| Formula | Space group | Method | Result |
|---|---|---|---|
| ZrIr4Sn6 | I-42m | r2SCAN | ⟨V_Bader⟩(Zr) 16.9 Å3; ⟨V_Bader⟩(Ir) 23.0 Å3; ⟨V_Bader⟩(Sn) 20.5 Å3 |
| Al2RhCo | P4/mmm, tetragonal | r2SCAN | electronic DOS at the Fermi energy 0.18 per eV per atom |
| CsHgSiTe3 | C2/m | r2SCAN+rVV10 | main component Vzz of the EFG tensor at Cs 5.14 ×10²¹ V/m²; EFG asymmetry parameter η at the Cs site 0.29; absolute value of the nuclear quadrupole coupling constant of cesium 0.426 MHz; frequency of the uppermost Cs NQR line 0.091 MHz; main component Vzz of the EFG tensor at Si -2.85 ×10²¹ V/m²; EFG asymmetry parameter η at the Si site 0.21 |
| Rb5GeP3 | Pnma, orthorhombic | r2SCAN+rVV10 | nearest-neighbour bond length d(Ge–P) 2.26 Å; nearest-neighbour bond length d(Rb–P) 3.36 Å; first-neighbor distance r(Rb–Rb) 3.45 Å |
| GaAu2Cu8 | P-1, triclinic | r2SCAN | (ρλ)_max (worst transport axis) 9.98 ×10⁻¹⁶ Ω m² |
| Ho3NSe3 | C2/c, monoclinic | r2SCAN | electron effective mass along a direction 4° from the reciprocal axis c* 0.37 mₑ; electron effective mass along the b axis 0.58 mₑ; electron mass 4° off the a-axis 0.85 mₑ |
| Pd2Mg2Y | I4/mmm, tetragonal | r2SCAN | ⟨V_Bader⟩(Y) 17.0 Å3; ⟨V_Bader⟩(Mg) 6.9 Å3; ⟨V_Bader⟩(Pd) 34.9 Å3 |
| AlMg2Ca5 | Pbam, orthorhombic | r2SCAN | electronic DOS at the Fermi energy 0.74 per eV per atom |
| HfHgLi2F8 | I-4, tetragonal | HSE06 | calculated Eg (direct) 6.29 eV; calculated band-gap energy (incl. SOC) 5.88 eV; calculated min. direct gap (incl. SOC) 6.08 eV |
| YDy2Cs3S6 | C2/m, monoclinic | r2SCAN+rVV10 | valence-band separation Ev1 − Ev2 0.00 eV |
| Zr2HfCa3N6 | C2/m, monoclinic | r2SCAN | Pugh's ratio B/G 1.30; longitudinal wave velocity 7.77 km s⁻¹; sound velocity vT (shear mode) 4.79 km s⁻¹; average acoustic velocity 5.28 km s⁻¹; θ_Debye 665 K; κL,min 1.7 W/m-K |
| C2H6N2O | P212121, orthorhombic | r2SCAN+rVV10 | nearest-neighbour bond length d(H–N) 1.01 Å; nearest-neighbour bond length d(C–H) 1.09 Å; nearest-neighbour bond length d(C–O) 1.26 Å |